First-principles data

near-interface V_O–F defect in the o-HfO2(100)/a-SiO2 stack, 0.7 Å deep in the o-phase HfO2, relative to interface 1
functional: r2SCAN meta-GGA
remark: one site in one model; shallow levels aren't counted
stable charge across the gap of orthorhombic HfO2: 1 e

bare monoclinic ZrO2(-111), ordered monolayer of the carboxylic acid C12H22O2 (R-COOH → RCOO* + H*, R = undec-10-enyl, H* on a surface anion), 4.51 molecules per nm², 2 per cell
functional: r²SCAN+rVV10 on rev-vdW-DF2 geometries
remark: this kind of calculation missed its lab check; such changes were mostly too negative
change in work function on coating (the step in the vacuum level, with no band bending): -0.99 eV

α-quartz SiO2(10-10) with 7.6 vicinal silanols per nm², band of the Si-O stretch of OH bonded to Si (the lower in wavenumber of 2 such; 3 modes per cell) at the reacting site before the step O-H* + HfCl4 → O-HfCl3* + HCl, 1.3 nm² cell
functional: r²SCAN+rVV10
mean length of the stretching bonds: 1.634 Å
Cartesian force constant between the bond's two atoms (along the bond): 25.0 eV/Å²

zinc-blende SiGe, P at the Ge position, an ordered alloy, charge +1, Td symmetry, local vibrational mode: the highest of 2, 3-fold degenerate
functional: r2SCAN meta-GGA
share of the mode's kinetic energy (on the defect's P): 0.17
share of the mode's kinetic energy (on a Si 2.36 Å from the defect's P, the highest in share of 4 such): 0.09
share of the mode's kinetic energy (on a Si 2.36 Å from the defect's P, the 2nd highest in share of 4 such): 0.09
share of the mode's kinetic energy (on a Si 2.36 Å from the defect's P, the 3rd highest in share of 4 such): 0.09
share of the mode's kinetic energy (on a Si 2.36 Å from the defect's P, the 4th highest in share of 4 such): 0.08